Simulation summary

With r²SCAN, we obtain for Rb3NbO4 in I-42m (+3% equibiaxial strain in (100)) an electron band mass of 0.59 mₑ.